| compound | space group | method | remark | hole eff. mass (directional harmonic avg.) [m₀] |
|---|---|---|---|---|
| B3N2P | Amm2 | PBE+D4 | doubtful | 0.258 |